harmonic transition-state theory on r2SCAN+rVV10//rev-vdW-DF2 predicts that HCOOH(ads) → COOH(ads) + H(ads) on Mo(110) at an O precoverage of 6.2 nm⁻² (supercell area of 1.12 nm²) (remark: the same calculation in rev-vdW-DF2 missed its lab check on clean surfaces' barriers; the layer rearranges into a higher form than its reference, and a lower one may exist; the barrier may be too high, as the path starts above the reactants' lowest state) has a log10 of the forward rate constant in s⁻¹ (200 °C) of 10.3, a log10 of the forward rate constant in s⁻¹ (300 °C) of 10.9 and a log10 of the forward rate constant in s⁻¹ (400 °C) of 11.3.
RPBE-D3//r2SCAN+rVV10 gives acetic acid adsorbed on α-cristobalite SiO2(101) with 4.9 Si-CH3 per nm² (intact molecule, surface coverage 0.61 nm^-2) (remark: not checked against measurements) an adsorption energy (negative if bound) of -0.46 eV.
rev-vdW-DF2 gives AlHCl2(ads) → AlCl2(ads) + H(ads) on NiAl(110) with mixed Al/Ni termination a Al-H distance in the transition state (breaking bond) of 2.46 Å, a magnitude of the transition state's imaginary frequency (rigid slab) of 266 cm-1, a net Bader charge on the adsorbate in the transition state of -0.07 e and a zero-point correction to the forward barrier of -0.05 eV.
PBEsol ΔSCF on r2SCAN+rVV10 geometries predicts that a Cl atom (in Cl3Hf; bonded to Hf; Cl-Hf 2.34 Å) of the adsorbed product of the step O-H* + HfCl4 → O-HfCl3* + HCl on surface-hydroxylated anatase TiO2(001) (4.7 OH_t/nm²) (areal coverage of 0.78 per square nanometer) (remark: not checked against measurements; the real surface's full reconstruction is left out; the product may have lower forms) has a core-level Cl 2p3/2 binding-energy shift (relative to Cl bonded to Hf in gaseous HfCl4) of -1.59 eV.
r2SCAN predicts that a Ga atom (bonded to 4 O; 3.27 Å from the defect) at interstitial H (charge +1; as a hydroxyl; nearest metals Ga at 2.5 Å, In at 2.6 Å, In at 2.8 Å, Zn at 2.8 Å and Ga at 2.8 Å) in amorphous-phase InGaZnO4 (remark: such values missed their lab check; a learned potential made the glass) has a quadrupole coupling C_Q of ⁷¹Ga of -12.9 MHz and a field-gradient asymmetry η of 0.26.
PBE0-D3(BJ)//ωB97X-D3(BJ) predicts that the gas-phase dissociative ionization e⁻ + GeMe3(StBu) → GeMe2(StBu) + CH3⁺ + 2 e⁻ (remark: not checked against measurements) has a thermochemical threshold energy at 0 K of 13.18 eV.
HSE06 gives the point defect Ta_Hf in monoclinic hafnia [P2_1/c] (lowest-energy configuration for each charge state) (remark: the supercell may bias an open shell's anisotropy; not checked against measurements) a transition level above the valence band top at a hydrostatic volume change of -1.5% (+1/0) of 4.616 eV, a transition level above the valence band top at a hydrostatic volume change of +1.5% (+1/0) of 4.532 eV, a transition level above the valence band top at -2% biaxial strain in the (001) plane (+1/0) of 4.702 eV, a transition level above the valence band top at +2% biaxial strain in the (001) plane (+1/0) of 4.474 eV, a transition level above the valence band top at -1% strain under uniaxial stress along [100] (+1/0) of 4.613 eV and a transition level above the valence band top at +1% strain under uniaxial stress along [100] (+1/0) of 4.512 eV.
r2SCAN+rVV10 gives baddeleyite-type TiO2 with 5 Zr for Ti in 8 formula units (P1, one SQS, σij = 0) (remark: not checked against measurements; the baddeleyite-type cell's phonons weren't tested) a shortest lattice constant of 5.026 Å, a middle lattice constant of 5.054 Å, a longest lattice constant of 5.326 Å, a volume per formula unit of 33.43 Å³ and a largest displacement from an ideal site of 0.36 Å.
rev-vdW-DF2 predicts that an ordered monolayer of the alkene C12H7F17 (Si-H* + R-CH=CH2 → Si-CH2CH2R*, R = 1H,1H,2H,2H-perfluorodecyl) on Si(100)-(2×1), with one H on each dimer atom (2.26 molecules per nm², 2 per cell) has a number of gauche bonds in the tails of 0 per cell, a mean number of bonds to the surface of 1 per molecule and a mean bond length from the molecule's C to the surface's Si of 1.92 Å.
HSE06 ΔSCF gives a Si atom (bonded to 2 O at 1.65 to 1.68 Å and 2 N at 1.71 to 1.76 Å; at the interface) in a stack of a-Al2O3/a-Si3N4 stack (remark: atoms' shifts narrowly missed their lab check; one small model of the interface; the frozen core made Si's shifts 12% too large in test molecules) a core-level Si 2p binding-energy shift (relative to the mean line inside the amorphous Si3N4) of 1.31 eV.
RPBE//rev-vdW-DF2 predicts that CCHCCHC(ads) → CHCCHC(ads) + C(ads) on Ru(10-11) has an activation barrier from the adsorbed reactant of 0.55 eV.
HSE06 (partly with r2SCAN force constants) + T-matrix and Boltzmann transport gives the point defect Be_Si in zinc blende Ge0.5Si0.5 [F-43m] (modeled as ordered, q = -2 defects at 1E20/cm³, no phonon scattering by electrons or holes) (remark: the same calculation in r2SCAN missed its lab check on dopants that give free carriers; the change in the bonds probably reaches beyond the atoms calculated; the real, disordered material conducts heat much less well) a lattice thermal conductivity at 300 K (free paths limited by boundaries to 20 nm) of 9.66 W/(m K), a lattice thermal conductivity at 300 K (free paths limited by boundaries to 100 nm) of 24.8 W/(m K) and a lattice thermal conductivity at 300 K (free paths limited by boundaries to 1000 nm) of 56.3 W/(m K).
optB88-vdW//rev-vdW-DF2 gives Rh(211) with adsorbed CH2C(O)CHC(CH2)O (remark: the same calculation in rev-vdW-DF2 missed its lab check) a formation energy (against CH4(g), H2O(g) and H2(g)) of 4.15 eV.
ωB97X-D3(BJ) gives gaseous Mn(MeCp)(CO)2⁻ (doublet, anion of: dicarbonyl(methylcyclopentadienyl)manganese) a shortest Mn-C distance (center to ligand) of 1.761 Å, a longest Mn-C distance (center to ligand) of 2.220 Å, a C-Mn-C angle of 89 degrees, a smallest C-Mn-MeCp angle of 135 degrees and a largest C-Mn-MeCp angle of 136 degrees.
B2GP-PLYP-D3(BJ)//ωB97X-D3(BJ) gives the unimolecular decomposition of IF6(g) to IF5(g) and F(g) (remark: not checked against measurements) a bond dissociation energy at 0 K of 0.94 eV.
harmonic transition-state theory on rev-vdW-DF2 predicts that the surface reaction CH3NHC_ads → CH3NC_ads + H_ads on CoAl(110), Al/Co termination (remark: this method missed its lab check on barriers) has a log10 of the forward rate constant in s⁻¹ (200 °C) of 0.2, a log10 of the forward rate constant in s⁻¹ (300 °C) of 2.4, a log10 of the forward rate constant in s⁻¹ (400 °C) of 4.0 and a log10 of the backward rate constant in s⁻¹ (300 °C, per site at unit coverages) of -0.1.
HSE06//r2SCAN+rVV10 gives the reaction O(surface) + 2 HF(g) → 2 F(surface) + H2O(g) on initially clean bixbyite In2O3(111) with 6.8 O atoms per nm² each replaced by 2 F (1.78 nm² supercell) (remark: not checked against measurements; a rebuilt layer, which a real surface needn't reach) a mean reaction energy (from zero up to this coverage) of -1.37 eV and a mean reaction energy (from 5.1 per nm² up to this coverage) of -1.22 eV.
PBE0-D3(BJ)/SMD//B3LYP-D4 with 12 explicit outer waters predicts that Cu(H2O)4+ + C3H4N2 = Cu(C3H4N2)(H2O)2+ + 2 H2O (in water) (ligand, in any protonation state: imidazole) (remark: the same calculation in ωB97M-V/SMD missed its lab check; the method's mean absolute error on like measurements is 2.2 log units; a structure keeps a stray imaginary mode) has a log10 of the binding constant at 25 °C of 6.2.
r2SCAN predicts that the point defect W_Ga in zinc blende gallium arsenide [F-43m] (q = +1, 2 unpaired spins) has a distance from W to As (the 4 nearest As) of 2.45 Å and a stretching force constant between W and As (the 4 nearest As) of 9.8 eV/Å².
r2SCAN predicts that the 14 non-hydroxyl O atoms (those within 4 Å of the defect) at interstitial H (charge +1; as a hydroxyl; nearest metals Zn at 2.6 Å, In at 2.6 Å, In at 2.8 Å, Zn at 2.8 Å and Ga at 3.0 Å) in amorphous InGaZnO_x (In/Ga/Zn molar ratio 1/1/2) (remark: not checked against measurements; a learned potential made the glass; without the cell's charged background, about 0.2 eV higher per unit of positive charge) has a mean initial-state O 1s binding-energy shift (relative to the same atoms without the defect) of 0.01 eV.
HSE06 on r2SCAN+rVV10 geometries gives the N-for-O substitution at a (011)-plane 90° domain wall with head-to-tail polarization in the Pca2_1 phase of Hf0.5Zr0.5O2 (a twin that exchanges b and c, by the operation (a,c,b), cations ordered in planes that alternate along a, charge -1, defect at (0.25, 0.75, 0.75) of the non-polar parent's cell, 3-fold O site, one defect per 75 Å² of wall) (remark: not checked against measurements; the periodic cell distorts the wall's potential step; uncorrected for its images' field, which can attract the wall) a size of its energy difference between the two domains of 0.006 eV.
r2SCAN+rVV10//rev-vdW-DF2 gives the reaction Ni(iPr-dad)2* → Ni(CH3CH(CH3)NCHCHNC(CH3)CH3)(iPr-dad)* + H* on Ni/Si-terminated NiSi(111) (iPr-dad: 1,4-diisopropyl-1,4-diazabutadiene) (remark: the same calculation in rev-vdW-DF2 missed its lab check) an activation barrier from the adsorbed reactant of 0.23 eV and an energy of the transition state relative to the gas-phase reactant of -1.86 eV.
scalar-relativistic PBE0 predicts that the isolated neutral Fe–Pd diatomic system (lowest electronic state found, head-on collision, vs. center-of-mass energy) (remark: not checked against measurements) has a distance of closest approach (at 1000 eV) of 0.603 Å and a distance of closest approach (at 3000 eV) of 0.4267 Å.
r2SCAN ΔSCF on HSE06 geometries predicts that a C atom (bonded to 1 N at 1.54 Å and 3 Si at 1.90 to 1.94 Å; bonded to the added N; 3.7 Å into the 4H-SiC from the interface at the Si face (0001) of 4H-SiC) at a C vacancy with 3 N in place of 3 Si beside it (charge -3; 3.8 Å into the 4H-SiC from the interface at the Si face (0001) of 4H-SiC) in a stack of SiO2/4H-SiC structure with polar interfaces (remark: atoms' shifts narrowly missed their lab check; one small model of the interface; includes a wider rearrangement of the stack; atoms move off their sites) has a core-level C 1s binding-energy shift (relative to the mean line inside the 4H-SiC without the defect) of 0.28 eV.
PBE0-D3(BJ) gives gaseous BCl2(NH2) a B-Cl distance (centre to ligand) of 1.761 Å, a B-N distance (centre to ligand) of 1.384 Å, an intrinsic atomic orbital charge on the central B of 0.26 e and a Bader charge on the central B of 2.15 e.
r2SCAN+rVV10//rev-vdW-DF2 gives the (221) surface of cubic cobalt disilicide [Fm-3m] (outer planes as cut: Co/Si2/Co/Si2 at depths of 0.0/0.4/0.9/1.3 Å) (remark: not checked against measurements) a work function of 4.72 eV. In experiments on CoSi2 (Fm-3m), the work function is 4.4 eV.
CCSD(T)//PBE0-D3(BJ) predicts that the gas-phase reaction InH2Br → InHBr + H (remark: not checked against measurements) has a bond dissociation enthalpy at 298 K of 288.8 kJ/mol.
rev-vdW-DF2 gives CH3O adsorbed on IrSi(011) with Si termination (axes b < a < c) (supercell area of 1.57 nm²) (remark: the surface itself rearranges; at best metastable in rev-vdW-DF2; may be far too high, as forms that rebuild the surface were set aside) a work function (10.8 per nm²) of 3.20 eV and a mean Bader charge per adsorbate (10.8 per nm²) of -0.78 e.
LDA predicts that P42/nmc-phase ZrO2 whose cation sites are 6.25% Gd and whose O sites are 1.56% vacant, the vacancies compensating the dopant (epitaxial constraint: polar phase (111), biaxial strain +2%, orientation of lowest energy for this phase, 1 SQS, Zr30Gd2O63) (remark: not checked against measurements; the tetragonal cell is distorted, and is tetragonal only on average) has a mean optical permittivity of 5.45.
HSE06 (relaxed in HSE06) predicts that Cl on O's site in amorphous In-Ga-Zn oxide (In:Ga:Zn = 1:4:1) (at an O site originally bonded to Zn at 1.96 Å, Zn at 1.98 Å, Ga at 2.02 Å, In at 2.17 Å, Fermi level at the conduction band minimum, against ½Cl2 and ½O2) (remark: a learned potential made the glass; not checked against measurements; one site in one model) has a formation energy (charge +1) of 2.49 eV and a formation energy (charge -1) of 3.55 eV.
CCSD(T)//ωB97X-D3(BJ) gives the protolytic ligand substitution of Al(CH3)3(g) with HN(CH3)2(g) that produces Al(N(CH3)2)(CH3)2(g) and releases CH4(g) a reaction enthalpy at 298 K of -103.8 kJ/mol.
optB88-vdW//rev-vdW-DF2 predicts that the reaction CH3NH* → CH3N* + H* on Si-terminated TiSi(210) (axes b < c < a) (remark: not checked against measurements) has a reaction energy (each species adsorbed separately) of -0.51 eV.